Relaxed structures from a DFT study of P on Si's site at the Si core of the Lomer edge dislocation in SiC (F-43m)

They can include metastable forms and reference structures, such as a clean host or a free molecule. Learned potentials proposed many of the starting structures, and made any amorphous part.

The defect in the dipole's cell (C280PSi279, charge +1), relaxed in r2SCAN:
560
Lattice="15.3561 -15.482 -1.5404 15.3562 15.482 1.5401 0 0 12.3218" pbc="T T T"
Si 15.303 -13.827 0.001
C 13.916 -12.652 0
C 16.967 -12.727 0.002
Si 15.748 -9.399 0.002
Si 18.84 -9.437 0.017
Si 12.737 -9.32 0.001
Si 9.728 -9.207 0
C 14.28 -8.267 -0.001
C 17.321 -8.316 -0.007
C 20.43 -8.349 0.002
C 8.187 -8.195 0
C 11.271 -8.208 0
Si 6.649 -5.162 0
Si 9.725 -5.162 0
Si 12.735 -5.074 0
Si 15.733 -4.99 -0.001
Si 18.82 -4.945 0
Si 21.965 -4.876 0
Si 25.118 -4.881 0
C 8.187 -4.175 0
C 5.178 -4.057 0
C 11.197 -4.06 0
C 14.166 -3.91 0
C 17.215 -3.862 0
C 20.339 -3.791 0
C 26.745 -3.793 0
C 23.542 -3.694 0
Si 7.043 -1.042 0
Si 9.342 -1.044 0
Si 4.181 -0.682 0
Si 12.205 -0.683 0
Si 1.115 -0.593 0
Si 15.254 -0.585 0
Si 18.356 -0.515 0
Si 28.725 -0.52 0
Si 21.55 -0.363 0
Si 25.534 -0.365 0
C 15.066 -14.907 1.541
Si 14.07 -11.565 1.542
Si 17.119 -11.633 1.545
C 18.762 -10.561 1.541
C 15.665 -10.491 1.541
C 12.677 -10.374 1.54
Si 8.187 -7.183 1.54
Si 11.271 -7.187 1.541
Si 14.287 -7.198 1.54
Si 17.327 -7.194 1.54
Si 20.434 -7.194 1.546
Si 23.54 -7.207 1.541
C 6.641 -6.175 1.54
C 9.734 -6.176 1.54
C 12.778 -6.12 1.54
C 15.79 -6.088 1.538
C 18.866 -6.075 1.54
C 21.987 -6.035 1.54
Si 8.188 -3.175 1.541
Si 5.252 -3.018 1.54
Si 11.126 -3.019 1.54
Si 14.043 -2.825 1.54
Si 17.097 -2.758 1.54
Si 20.256 -2.664 1.54
Si 26.827 -2.669 1.54
Si 23.542 -2.536 1.54
C 6.771 -2.045 1.54
C 9.605 -2.05 1.541
C 3.931 -1.756 1.54
C 12.447 -1.762 1.54
C 15.466 -1.672 1.54
C 18.56 -1.612 1.54
C 28.526 -1.614 1.54
C 21.771 -1.48 1.54
C 25.314 -1.481 1.54
Si 6.272 1.439 1.53
Si 10.157 1.425 1.542
Si 3.026 1.587 1.532
Si 13.334 1.594 1.54
Si 16.42 1.661 1.54
Si 19.439 1.759 1.54
Si 27.645 1.757 1.54
Si 22.254 2.087 1.54
Si 24.831 2.086 1.54
C 8.176 2.405 1.542
C 4.805 2.697 1.493
C 11.596 2.654 1.541
C 14.763 2.757 1.54
C 17.816 2.83 1.54
C 20.701 3.049 1.54
C 26.386 3.049 1.54
C 23.544 3.323 1.54
Si 9.749 5.941 1.542
Si 12.902 6.038 1.541
Si 15.984 6.084 1.54
Si 18.994 6.162 1.54
Si 22.002 6.274 1.54
C 8.178 7.101 1.535
C 11.293 7.124 1.54
C 14.415 7.176 1.54
C 17.454 7.218 1.54
C 20.461 7.275 1.54
Si 18.997 10.409 1.54
Si 12.908 10.531 1.54
Si 15.999 10.491 1.54
C 14.515 11.62 1.54
C 17.567 11.576 1.54
Si 6.608 5.956 1.558
Si 15.31 -13.822 3.081
C 13.916 -12.653 3.081
C 16.969 -12.725 3.081
Si 15.745 -9.397 3.082
Si 18.827 -9.437 3.086
Si 12.735 -9.319 3.081
Si 9.727 -9.207 3.081
C 20.431 -8.351 3.081
C 14.276 -8.266 3.081
C 17.313 -8.306 3.08
C 8.187 -8.194 3.081
C 11.269 -8.207 3.081
Si 6.649 -5.162 3.081
Si 9.725 -5.162 3.081
Si 12.735 -5.074 3.081
Si 15.733 -4.991 3.08
Si 18.819 -4.945 3.081
Si 21.966 -4.876 3.081
Si 25.119 -4.88 3.08
C 8.186 -4.175 3.081
C 5.179 -4.056 3.081
C 11.197 -4.06 3.081
C 14.165 -3.91 3.08
C 17.215 -3.861 3.08
C 20.339 -3.791 3.08
C 26.746 -3.793 3.08
C 23.543 -3.693 3.08
Si 7.04 -1.031 3.076
Si 9.34 -1.041 3.08
Si 4.181 -0.676 3.078
Si 12.204 -0.682 3.081
Si 1.121 -0.586 3.08
Si 15.253 -0.585 3.081
Si 18.356 -0.515 3.08
Si 28.727 -0.519 3.081
Si 21.55 -0.363 3.08
Si 25.534 -0.365 3.08
C 5.898 0.397 3.071
C 10.482 0.373 3.082
C 2.807 0.522 3.077
C 13.579 0.513 3.081
C 16.666 0.575 3.08
C 19.762 0.673 3.08
C 27.326 0.673 3.08
C 22.725 1.069 3.08
C 24.362 1.069 3.08
Si 8.191 3.578 3.085
Si 4.916 3.785 3.088
Si 11.471 3.759 3.082
Si 14.61 3.849 3.081
Si 17.659 3.918 3.081
Si 20.609 4.1 3.081
Si 26.476 4.1 3.081
Si 23.543 4.288 3.081
C 6.597 4.79 3.084
C 9.776 4.78 3.081
C 12.97 4.92 3.081
C 16.067 4.992 3.081
C 19.054 5.108 3.081
C 22.013 5.27 3.081
C 25.074 5.27 3.081
Si 11.295 8.276 3.08
Si 14.406 8.288 3.081
Si 17.445 8.285 3.081
Si 20.459 8.295 3.081
C 9.739 9.442 3.079
C 12.862 9.404 3.08
C 15.943 9.399 3.081
C 18.954 9.365 3.081
Si 14.631 12.719 3.081
Si 17.69 12.658 3.081
C 16.266 13.809 3.081
C 15.067 -14.906 4.621
Si 14.071 -11.564 4.621
Si 17.12 -11.631 4.621
C 18.76 -10.561 4.621
C 15.664 -10.49 4.621
C 12.676 -10.375 4.621
Si 8.186 -7.183 4.621
Si 11.27 -7.186 4.621
Si 14.285 -7.196 4.621
Si 17.324 -7.191 4.621
Si 20.434 -7.197 4.621
Si 23.545 -7.203 4.621
C 6.64 -6.175 4.621
C 9.733 -6.175 4.621
C 12.777 -6.119 4.621
C 15.787 -6.084 4.621
C 18.866 -6.074 4.621
C 21.988 -6.035 4.621
Si 8.186 -3.171 4.62
Si 5.252 -3.013 4.62
Si 11.125 -3.018 4.621
Si 14.043 -2.825 4.621
Si 17.097 -2.759 4.621
Si 20.256 -2.664 4.621
Si 26.828 -2.669 4.621
Si 23.542 -2.536 4.621
C 6.77 -2.039 4.618
C 9.604 -2.048 4.62
C 3.931 -1.752 4.619
C 12.447 -1.762 4.621
C 15.465 -1.672 4.621
C 18.559 -1.612 4.621
C 28.527 -1.613 4.621
C 21.771 -1.48 4.621
C 25.315 -1.481 4.621
Si 6.244 1.442 4.62
Si 10.149 1.431 4.622
Si 3.048 1.6 4.62
Si 13.332 1.595 4.621
Si 16.42 1.661 4.621
Si 19.439 1.759 4.621
Si 27.646 1.758 4.621
Si 22.254 2.086 4.621
Si 24.831 2.086 4.621
C 8.181 2.411 4.621
C 4.783 2.658 4.61
C 11.597 2.654 4.621
C 14.764 2.756 4.621
C 17.816 2.83 4.621
C 20.701 3.049 4.621
C 26.386 3.048 4.621
C 23.544 3.323 4.621
Si 9.755 5.945 4.622
Si 6.624 5.955 4.627
Si 12.905 6.038 4.621
Si 15.985 6.084 4.621
Si 18.994 6.162 4.621
Si 22.002 6.275 4.621
C 8.187 7.111 4.621
C 11.298 7.127 4.621
C 14.417 7.177 4.621
C 17.455 7.218 4.621
C 20.461 7.275 4.621
Si 18.997 10.41 4.621
Si 12.909 10.531 4.621
Si 16 10.492 4.621
C 14.516 11.62 4.621
C 17.568 11.577 4.621
Si 15.31 -13.822 6.16
C 13.916 -12.653 6.161
C 16.969 -12.725 6.161
Si 15.745 -9.397 6.16
Si 18.827 -9.437 6.156
Si 12.735 -9.319 6.161
Si 9.727 -9.207 6.161
C 20.431 -8.351 6.16
C 14.276 -8.266 6.161
C 17.314 -8.306 6.161
C 8.187 -8.195 6.161
C 11.269 -8.207 6.161
Si 6.649 -5.16 6.161
Si 9.723 -5.16 6.161
Si 12.734 -5.073 6.161
Si 15.732 -4.991 6.162
Si 18.819 -4.945 6.16
Si 21.966 -4.876 6.16
Si 25.12 -4.88 6.161
C 8.185 -4.171 6.161
C 5.179 -4.053 6.161
C 11.196 -4.059 6.161
C 14.165 -3.91 6.162
C 17.215 -3.861 6.161
C 20.339 -3.791 6.161
C 26.746 -3.793 6.161
C 23.543 -3.693 6.161
Si 7.041 -1.034 6.161
Si 9.34 -1.04 6.161
Si 4.181 -0.674 6.161
Si 12.203 -0.681 6.161
Si 1.125 -0.583 6.161
Si 15.253 -0.585 6.161
Si 18.356 -0.515 6.161
Si 28.729 -0.517 6.161
Si 21.55 -0.363 6.161
Si 25.535 -0.365 6.161
C 5.901 0.386 6.161
C 10.481 0.375 6.161
C 2.803 0.519 6.161
C 13.578 0.513 6.161
C 16.666 0.575 6.161
C 19.762 0.673 6.161
C 27.326 0.673 6.161
C 22.725 1.069 6.161
C 24.362 1.069 6.161
Si 8.189 3.579 6.161
Si 4.909 3.768 6.161
Si 11.471 3.76 6.161
Si 14.61 3.849 6.161
Si 17.659 3.917 6.161
Si 20.609 4.1 6.161
Si 26.476 4.1 6.161
Si 23.543 4.288 6.161
C 6.596 4.786 6.161
C 9.778 4.781 6.161
C 12.971 4.92 6.161
C 16.067 4.992 6.161
C 19.054 5.108 6.161
C 22.013 5.27 6.161
C 25.073 5.27 6.161
Si 11.297 8.277 6.161
Si 14.407 8.288 6.161
Si 17.445 8.286 6.161
Si 20.459 8.295 6.161
C 9.742 9.446 6.161
C 12.864 9.405 6.161
C 15.944 9.4 6.161
C 18.954 9.365 6.161
Si 14.633 12.722 6.161
Si 17.692 12.661 6.16
C 16.269 13.813 6.161
C 15.066 -14.907 7.7
Si 14.07 -11.565 7.7
Si 17.119 -11.632 7.697
C 18.761 -10.561 7.7
C 15.665 -10.491 7.701
C 12.677 -10.375 7.701
Si 8.186 -7.183 7.701
Si 11.271 -7.187 7.701
Si 14.286 -7.198 7.701
Si 17.327 -7.194 7.701
Si 20.434 -7.194 7.695
Si 23.54 -7.207 7.7
C 6.64 -6.175 7.701
C 9.733 -6.175 7.701
C 12.778 -6.12 7.702
C 15.79 -6.087 7.703
C 18.866 -6.075 7.701
C 21.987 -6.035 7.701
Si 8.186 -3.171 7.702
Si 5.252 -3.013 7.702
Si 11.125 -3.018 7.701
Si 14.043 -2.824 7.701
Si 17.097 -2.758 7.701
Si 20.256 -2.664 7.701
Si 26.828 -2.668 7.701
Si 23.542 -2.536 7.701
C 6.77 -2.039 7.704
C 9.604 -2.048 7.702
C 3.931 -1.752 7.703
C 12.447 -1.762 7.701
C 15.465 -1.672 7.701
C 18.56 -1.612 7.701
C 28.527 -1.613 7.701
C 21.771 -1.48 7.701
C 25.315 -1.481 7.701
Si 6.245 1.442 7.702
Si 10.149 1.431 7.701
Si 3.048 1.601 7.702
Si 13.332 1.595 7.701
Si 16.42 1.661 7.701
Si 19.439 1.758 7.701
Si 27.646 1.758 7.701
Si 22.254 2.086 7.701
Si 24.832 2.086 7.701
C 8.18 2.411 7.701
C 4.783 2.658 7.712
C 11.597 2.654 7.701
C 14.764 2.756 7.701
C 17.816 2.83 7.701
C 20.701 3.049 7.701
C 26.386 3.048 7.701
C 23.544 3.323 7.701
Si 9.755 5.945 7.7
Si 6.624 5.954 7.695
Si 12.905 6.038 7.701
Si 15.985 6.084 7.701
Si 18.994 6.162 7.701
Si 22.002 6.274 7.701
C 8.187 7.111 7.701
C 11.298 7.127 7.701
C 14.417 7.177 7.701
C 17.455 7.218 7.701
C 20.461 7.275 7.701
Si 18.998 10.411 7.701
Si 12.91 10.532 7.701
Si 16 10.493 7.701
C 14.516 11.621 7.701
C 17.569 11.578 7.701
Si 15.303 -13.828 9.24
C 13.916 -12.652 9.241
C 16.967 -12.727 9.24
Si 15.748 -9.399 9.24
Si 18.839 -9.437 9.225
Si 12.737 -9.32 9.241
Si 9.728 -9.207 9.241
C 14.28 -8.267 9.242
C 17.321 -8.316 9.248
C 20.43 -8.349 9.239
C 8.187 -8.195 9.241
C 11.271 -8.208 9.241
Si 6.649 -5.162 9.241
Si 9.725 -5.162 9.241
Si 12.735 -5.074 9.241
Si 15.733 -4.99 9.242
Si 18.82 -4.945 9.241
Si 21.965 -4.876 9.241
Si 25.119 -4.881 9.242
C 8.186 -4.175 9.241
C 5.179 -4.056 9.241
C 11.197 -4.06 9.241
C 14.166 -3.91 9.241
C 17.215 -3.861 9.241
C 20.339 -3.791 9.241
C 26.746 -3.793 9.241
C 23.542 -3.693 9.241
Si 7.04 -1.031 9.246
Si 9.34 -1.041 9.242
Si 4.181 -0.676 9.244
Si 12.204 -0.682 9.241
Si 1.121 -0.586 9.242
Si 15.253 -0.585 9.241
Si 18.356 -0.515 9.241
Si 28.727 -0.519 9.241
Si 21.55 -0.363 9.241
Si 25.534 -0.365 9.241
C 10.482 0.373 9.241
C 2.807 0.522 9.245
C 13.579 0.513 9.241
C 16.666 0.575 9.241
C 19.762 0.673 9.241
C 27.326 0.673 9.241
C 22.725 1.069 9.242
C 24.362 1.069 9.241
Si 8.191 3.578 9.238
Si 4.917 3.784 9.235
Si 11.471 3.759 9.24
Si 14.61 3.849 9.241
Si 17.659 3.918 9.241
Si 20.609 4.1 9.241
Si 26.476 4.1 9.241
Si 23.543 4.288 9.241
C 6.597 4.79 9.239
C 9.776 4.779 9.241
C 12.97 4.92 9.241
C 16.067 4.992 9.241
C 19.054 5.108 9.241
C 22.013 5.27 9.241
C 25.074 5.27 9.241
Si 11.295 8.276 9.242
Si 14.406 8.288 9.241
Si 17.445 8.286 9.241
Si 20.459 8.295 9.241
C 9.74 9.442 9.243
C 12.862 9.405 9.242
C 15.943 9.4 9.241
C 18.954 9.365 9.241
Si 14.633 12.722 9.241
Si 17.692 12.661 9.242
C 16.269 13.813 9.242
C 5.898 0.397 9.252
C 15.065 -14.909 10.782
Si 17.112 -11.654 10.782
Si 14.073 -11.567 10.782
C 18.811 -10.598 10.782
C 15.678 -10.49 10.782
C 12.682 -10.375 10.782
Si 8.187 -7.184 10.782
Si 11.272 -7.187 10.782
Si 14.287 -7.197 10.782
Si 17.328 -7.192 10.781
Si 20.434 -7.194 10.782
Si 23.539 -7.207 10.782
C 6.641 -6.175 10.781
C 9.734 -6.176 10.781
C 12.779 -6.12 10.782
C 15.79 -6.087 10.781
C 18.867 -6.075 10.781
C 21.986 -6.036 10.782
Si 8.188 -3.175 10.781
Si 5.252 -3.018 10.781
Si 11.126 -3.019 10.781
Si 14.044 -2.825 10.781
Si 17.097 -2.758 10.782
Si 20.256 -2.664 10.782
Si 26.827 -2.669 10.781
Si 23.541 -2.536 10.781
C 6.771 -2.045 10.781
C 9.605 -2.05 10.781
C 3.931 -1.756 10.782
C 12.448 -1.762 10.781
C 15.466 -1.672 10.782
C 18.56 -1.612 10.782
C 28.526 -1.614 10.781
C 21.771 -1.48 10.782
C 25.314 -1.481 10.781
Si 6.272 1.439 10.792
Si 10.157 1.425 10.78
Si 3.026 1.586 10.79
Si 13.334 1.594 10.781
Si 16.42 1.661 10.782
Si 19.439 1.759 10.782
Si 27.645 1.757 10.781
Si 22.254 2.087 10.782
Si 24.831 2.086 10.782
C 8.176 2.405 10.78
C 4.805 2.697 10.83
C 11.596 2.654 10.781
C 14.763 2.757 10.782
C 17.816 2.83 10.782
C 20.701 3.049 10.782
C 26.386 3.049 10.782
C 23.544 3.323 10.782
Si 9.749 5.941 10.78
Si 6.608 5.957 10.764
Si 12.902 6.038 10.781
Si 15.984 6.084 10.782
Si 18.994 6.162 10.782
Si 22.002 6.274 10.781
C 8.178 7.101 10.787
C 11.293 7.124 10.782
C 14.415 7.176 10.782
C 17.454 7.218 10.782
C 20.461 7.275 10.781
Si 18.997 10.41 10.781
Si 12.909 10.531 10.782
Si 15.999 10.492 10.781
C 14.515 11.62 10.781
C 17.568 11.577 10.781
C 5.907 0.384 12.322
C 10.482 0.372 12.322
C 2.798 0.51 12.322
C 13.579 0.513 12.322
C 16.666 0.575 12.322
C 19.762 0.673 12.322
C 27.325 0.673 12.322
C 22.725 1.069 12.322
C 24.362 1.069 12.322
Si 8.189 3.553 12.322
P 4.907 3.762 12.322
Si 11.467 3.755 12.322
Si 14.608 3.849 12.322
Si 17.658 3.918 12.322
Si 20.609 4.1 12.322
Si 26.479 4.1 12.322
Si 23.544 4.288 12.322
C 6.535 4.758 12.322
C 9.758 4.777 12.322
C 12.965 4.92 12.322
C 16.065 4.992 12.322
C 19.054 5.108 12.322
C 22.014 5.27 12.322
C 25.075 5.27 12.322
Si 11.293 8.275 12.322
Si 14.405 8.288 12.322
Si 17.444 8.285 12.322
Si 20.459 8.295 12.322
C 9.738 9.442 12.322
C 12.861 9.404 12.322
C 15.943 9.399 12.322
C 18.954 9.365 12.322
Si 14.631 12.719 12.321
Si 17.69 12.658 12.322
C 16.266 13.809 12.321
